First-principles data

| Formula | System | Method | Breaking Ti–Br bond length [Å] | Order of the breaking titanium-bromine bond from Mayer analysis | Breaking H–I bond length [Å] | Order of the breaking hydrogen-iodine bond from Mayer analysis | Ti-I distance (forming bond) [Å] | Mayer bond index for the forming Ti-I bond |
|---|---|---|---|---|---|---|---|---|
| first-order saddle point on the gas-phase protolysis pathway from TiBr3I + HI to TiBr2I2 + HBr | via the spin-singlet route | ωB97X-D3(BJ) | 2.57 | 0.73 | 1.82 | 0.54 | 2.80 | 0.71 |